Calculated properties

* Ge3NiY2 (space group P6/mmm): HSE06 electronic DOS in a window of about ±0.4 eV centered on the Fermi energy 0.288 states/eV per atom